Crystal & Space group & Case & Functional & Remark & Result \\
\hline
Ge2Si5C5 & P3m1 & - & GFN1-xTB (tight binding) & - & DOS within ~0.4 eV of E$_{F}$ 0.098 states/eV per atom \\
Zr$_{2}$Sn & Pnma & - & DFT-PBEsol & - & DOS within ~0.4 eV of E$_{F}$ 0.867 states/eV per atom \\
Sr$_{3}$MgAg$_{8}$ & Cm & neutral magnesium-on-strontium antisite ($\mathrm{Mg_{Sr}}$) (next to 12 Ag, 3 Mg and 1 Sr), 36-atom cell & optB88-vdW & - & DOS within ~0.4 eV of E$_{F}$ 0.471 states/eV per atom \\
Ru$_{4}$Pd$_{4}$Sb$_{3}$As & P$\bar{4}$3m & - & optB86b-vdW & - & DOS within ~0.4 eV of E$_{F}$ 0.600 states/eV per atom; excess enthalpy over a mechanical mixture of F$\bar{4}$3m RuPdSb and F$\bar{4}$3m RuPdAs 4.519 meV atom⁻¹ \\
YbCd2 & P63/mmc & - & DFT-r2SCAN & doubtful & DOS within ~0.4 eV of E$_{F}$ 3.529 states/eV per atom \\
Ta$_{10}$BiSb & C2/m & - & DFT-r2SCAN & - & DOS within ~0.4 eV of E$_{F}$ 0.644 states/eV per atom \\
Mo2GaC MAX phase & P63/mmc & Co substituting for Mo, 1 in 16 & DFT-HSE06 & - & DOS within ~0.4 eV of E$_{F}$ 0.384 states/eV per atom \\
Pd$_{2}$Si & P31m & calcium substitutional on palladium ($\mathrm{Ca_{Pd}}$) (4-fold site), 1 in 18 & AM05 & - & DOS within ~0.4 eV of E$_{F}$ 0.271 states/eV per atom \\